Calculated properties

Within r2SCAN on HSE06 geometries, a pair made of gallium at the aluminum position and lithium at the aluminum position in AlN (charge 0, spin 1, about Cs symmetry, nucleus: N with 3 Al at 1.83 to 1.86 Å and 1 Li at 1.90 Å, 3.4 Å from the atom with the most spin, mean of 2 alike) is found to have a ¹⁴N NQCC of -0.57 MHz and an atomic spin population (Voronoi partitioning) of 0.113 electrons.

Chromium at the boron position in cubic BN (F-43m) (charge 0, spin 3/2, about C2v symmetry, nucleus: N with 4 B at 1.53 to 1.57 Å, 3.99 Å from the atom with the most spin, mean of 2 alike) was studied in r2SCAN on HSE06 geometries, where its ¹⁴N NQCC equals -0.57 MHz and its atomic spin population (Voronoi partitioning) equals 0.011 electrons.

Within r2SCAN on HSE06 geometries, a pair made of cadmium at the gallium position and fluorine at the nitrogen position in GaN (charge 0, spin 1/2, about C1 symmetry, nucleus: N with 4 Ga at 1.95 to 1.96 Å, 1.96 Å from the atom with the most spin) (remark: this charge is never the stable one) is found to have a ¹⁴N NQCC of 0.18 MHz and an atomic spin population (Voronoi partitioning) of 0.030 electrons.

A pair made of a substitutional nitrogen dopant and a substitutional silicon dopant in cubic diamond (C) (charge 0, spin 1/2, about Cs symmetry, nucleus: N with 2 C at 1.44 Å and 1 Si at 1.65 Å, part of the defect, 2.04 Å from the atom with the most spin) was studied in PBEsol on HSE06 geometries (remark: the sign means little, as η is near 1), where its ¹⁴N NQCC equals -3.60 MHz.